Calculations on substitutional Pd on the Cu site (Pd_Cu) (next to 10 Cu and 2 Ge) in Cu₈Ge [I4/mmm, tetragonal] (1 in every 24 substituted) with DFT-PBEsol yield a density of states within about 0.4 eV of the Fermi level of 0.330 states/eV per atom.
Calculations on the (100) surface of Fe2CoPt [I-4m2] (3.6 Å film) with DFT-HSE06 yield a density of states within about 0.2 eV of the Fermi level of 0.342 states/eV per atom, a spin polarisation near the Fermi level of -38.35 % and a largest spin moment on one atom of 3.328 μB.